Within r2SCAN ΔSCF on r2SCAN+rVV10 geometries, a surface Pt atom (bonded to 9 Pt, and to F of the adsorbate; 0.1 Å above the adsorbate-free surface's top heavy atom) beside the adsorbed product of the step WF6 → WF5* + F* on bare Pt(111) (coverage 0.94 per nm²) (remark: its lab check passed, but had no case like this; the program warned about the relaxation's electronic state; the product may have lower forms) is found to have a Pt 4f7/2 core-level binding energy relative to EF (calibrated against one experimental peak) of 71.53 eV, a Pt 4f7/2 binding energy shift relative to the substrate peak of 0.47 eV, an initial-state component of the Pt 4f7/2 binding energy shift with respect to the substrate line of 0.37 eV and a final-state contribution to the Pt 4f7/2 core-level shift relative to the substrate peak of 0.10 eV.